Calculated properties

Compound, Case, Method, Remark, Unsigned vacuum potential jump ΔV_vac between opposite faces [eV]
a free-standing (100) film of 3 cation layers cut from tetragonal (P42/nmc) Hf0.5Zr0.5O2, "indexed on a 3.6 × 3.6 × 5.2 Å cell, Hf and Zr in alternate planes, bare", HSE06 on r2SCAN+rVV10 geometries, "not checked against measurements; the film left that phase as it relaxed, and what it became depends on the search", 0.47